Q: What does r2SCAN ΔSCF give for the N–O complex (N_Si–Oᵢ) in diamond cubic Si (charge +1, atom: N with 4 Si at 1.93 to 2.08 Å, part of the defect) (remark: such values missed their lab check; one k-point can split like atoms by about 0.3 eV)?
A: The initial-state part of the N 1s shift (relative to N on Si's site at charge -1) is 2.32 eV.

Task: estimate the r2SCAN+rVV10//rev-vdW-DF2 result for the reaction Ti(N(CH3)2)2(Cp)* → Ti(N(CH3)2)(Cp)* + N(CH3)2* on Si-terminated C49-TiSi2(021) (axes a < c < b) (remark: the same calculation in rev-vdW-DF2 missed its lab check; the saddle has no imaginary mode on a rigid slab).
Answer: activation barrier from the adsorbed reactant 0.21 eV

Task: estimate the DD-PBE0 on r2SCAN geometries result for a single Zn impurity atom in fluorosilicate glass (FSG) (SiOF) with 7% F (charge state q = 0, arithmetic mean over cells) (remark: not checked against measurements; the glass is a bond-switching model).
Answer: barrier to migrate 10 Å from its lowest site 1.27 eV

Q: What does r2SCAN+rVV10 give for the reaction RuCpEt(CO)2 → C9H9O2Ru* + H* (by C-H scission; RuCpEt(CO)2 = dicarbonyl(cyclopentadienyl)(ethyl)ruthenium) at a full inhibitor layer of acetylacetone (enol) (bound by Hacac → C5H7O2* + ½ H2; 2.5 per nm²) on clean ruthenium (0001) surface (1.57 nm² surface unit cell) (remark: the inhibitors move aside, over an unknown barrier)?
A: The reacting C-H distance at the transition state is 1.51 Å, the reacting H-Ru distance at the transition state is 2.22 Å and the reacting C-Ru distance at the transition state is 2.33 Å.

Q: What does r2SCAN on HSE06 geometries give for interstitial Fe in α-Al2O3 (R-3c) (charge -1, spin 1/2, about C1 symmetry, nucleus: Fe with 3 O at 1.86 to 2.08 Å and 3 Al at 2.14 to 2.26 Å, part of the defect and with the most spin) (remark: this charge is never the stable one)?
A: The net spin on the atom (in its Voronoi cell) is 1.135 electrons.

Q: What does HSE give for LaNi2AsN (Cmcm) (r2SCAN structure, axes a < c < b)?
A: The mean Fermi velocity is 4.63 ×10⁵ m/s.

Task: estimate the LAK on r2SCAN geometries result for a Zn atom (bonded to 3 O; to 4 O without the defect; 1.87 Å from the defect) at an O vacancy (charge 0; the missing O was bonded to 1 Ga and 2 Zn; nearest metals Ga at 1.5 Å, Zn at 1.7 Å, Zn at 1.9 Å, Ga at 2.7 Å and Ga at 2.7 Å) in InGaZnO₄ quenched into the amorphous state at 270 K ps⁻¹ (remark: such values missed their lab check; a learned potential made the glass; includes a lasting rearrangement of the glass).
Answer: quadrupole coupling C_Q of ⁶⁷Zn 27.9 MHz

Q: What does r²SCAN give for a threefold-coordinated Ga atom with one dangling bond and three As neighbours, near the interface between HfO₂ and GaAs(110) (1.0 Å into the GaAs from interface 2, the lower (110) face of GaAs against HfO2, total charge +1, reaction: Ga-H + H on an anion → bare Ga + H2) (remark: one path at one site in one model; not checked against measurements)?
A: The reverse barrier is 0.50 eV.

Q: What does ωB97M-V//PBE0-D3(BJ) give for the gas-phase reaction Al(C2H5)3 → Al(C2H5)2(CH2) + CH3 (remark: not checked against measurements)?
A: The reaction enthalpy at 298 K is 343.2 kJ/mol.

Task: estimate the r2SCAN with HSE06 band edges result for a P substitutional on Ge in zinc blende GeSi (optimal growth conditions for doping, P at -0.36 eV and Ge at 0 eV on a chemical-potential scale where the pure elements are 0) (remark: not converged with the cell's size; not checked against measurements).
Answer: formation energy with Fermi level at valence band top (charge 0) 1.06 eV

Q: What does RPBE on r2SCAN geometries give for a Ta substitutional on Si in tetragonal Si₂W (No. 139) (rich conditions defined by equilibrium with the elemental solids or by vacancy formation energies falling to zero, other intermetallic or compound phases disregarded) (remark: not checked against measurements; may not be converged with the cell's size)?
A: The solution energy (W-rich, Ta from bulk Ta) is 2.01 eV and the solution energy (Si-rich, Ta from bulk Ta) is 2.46 eV.

Task: estimate the GGA-PBEsol result for the band of the symmetric N-H stretch of weakly hydrogen-bonded NH2 bonded to Al (2 modes per cell) at the reacting site before the step N-H* + SiMe3(NMe2) → N-SiMe3* + HNMe2 on AlN(10-10) with NH₂ and H coadsorbed one per site on all first-layer Al and N atoms respectively (0.9 nm² supercell) (remark: not checked against measurements; rough, from few k-points).
Answer: infrared intensity (per cell, summed over both in-plane directions) 410 km/mol